Simulation summary

r²SCAN run on AgCuGa4 [P4/mmm], Zn substituting for Ag, 1 in 4 finished: a = 4.100 Å, c-axis length = 6.188 Å, average nearest-neighbor distance at the 8-coordinate dopant site = 2.632 Å, change in average atomic volume = -0.849 %
WC run on (100)-oriented tetragonal SnAs surface [I4mm], film 4.0 angstroms in thickness (remark: doubtful: it includes the strain energy of another functional's geometry) finished: specific surface energy = 0.59 J/m2